formula  symmetry  theory  result
LiYMn2Si2  P4mm, #99  r²SCAN  epitaxial strain on iron (001) at the optimal symmetry-conserving lattice match 0.8 %; minimal coincident interface area (MCIA) with Fe(001) at 2% tolerance 16 Å²; misfit strain for the best simple symmetry-preserving match to Fe(001) 0.8 %; in-plane strain for the best simple epitaxial match to the iron (001) substrate 0.8 %
spinel ZnMn2O4  -  r²SCAN  epitaxial strain on iron (001) at the optimal symmetry-conserving lattice match 0.6 %; minimal coincident interface area (MCIA) with Fe(001) at 2% tolerance 33 Å²; misfit strain for the best simple symmetry-preserving match to Fe(001) 0.6 %; in-plane strain for the best simple epitaxial match to the iron (001) substrate 0.6 %
Zn2NiCo2Se5  P-4m2, #115  r²SCAN  epitaxial strain on iron (001) at the optimal symmetry-conserving lattice match 3.1 %; minimal coincident interface area (MCIA) with Fe(001) at 2% tolerance 140 Å²; in-plane strain for the best simple epitaxial match to the iron (001) substrate 3.1 %
cubic BaFeO3  -  r²SCAN  epitaxial strain on iron (001) at the optimal symmetry-conserving lattice match 2.9 %; minimal coincident interface area (MCIA) with Fe(001) at 2% tolerance 140 Å²; in-plane strain for the best simple epitaxial match to the iron (001) substrate 2.9 %